Simulation summary

GGA-PBE gives orthorhombic BaTiTe2H2 (Pmm2, No. 25) a longest distance from H to its first shell of neighbours of 2.070 Å.
GGA-PBEsol gives orthorhombic ScCrH2 (Pmmm, No. 47) a longest distance from H to its first shell of neighbours of 1.980 Å.
r²SCAN gives γ-HMnO2 (P2_1/c, No. 14) (at 16 GPa) a longest distance from H to its first shell of neighbours of 1.047 Å and a change in volume of -9.948 %.
GGA-PBEsol gives orthorhombic lithium hydrogen sulfide (Pmc2_1, No. 26) (under uniaxial strain of -1% in the [010] direction) a longest distance from H to its first shell of neighbours of 1.359 Å and a mean transverse strain of 0.181 %.
PBE+D3(BJ) predicts that orthorhombic SrH4O3 (Pmc2_1, No. 26) ((100)-plane biaxial strain: -0.8%) has a longest distance from H to its first shell of neighbours of 1.017 Å and a strain normal to the (100) plane of 0.484 %.
GGA-PBEsol predicts that monoclinic TaVH (Cm, No. 8) ((001)-plane biaxial strain: +1.5%) has a longest distance from H to its first shell of neighbours of 1.973 Å and a strain normal to the (001) plane of -2.386 %.
GGA-PBEsol predicts that triclinic HFeO2 (P-1, No. 2) (at 2 GPa) has a longest distance from H to its first shell of neighbours of 1.205 Å and a change in volume of -1.307 %.
GGA-PBE predicts that orthorhombic HInO2 (Pmn2_1, No. 31) ((001)-plane biaxial strain: -1.2%) has a longest distance from H to its first shell of neighbours of 1.048 Å and a strain normal to the (001) plane of 0.978 %.